Computed values

DFT (PBE) predicts that Ru3AlSc2 [P-3m1, no. 164] has a Drude plasma energy (along c) of 4.508 eV, a resistivity times mean free path, ρλ (mean over directions) of 10.64 10⁻¹⁶ Ω m², a resistivity times mean free path, ρλ (in the basal plane) of 10.86 10⁻¹⁶ Ω m², a resistivity times mean free path, ρλ (along c) of 10.24 10⁻¹⁶ Ω m², an energy of mixing from ScRu and AlRu in the Pm-3m structure of 18.34 meV/atom and a Poisson's ratio (Hill average) of 0.326.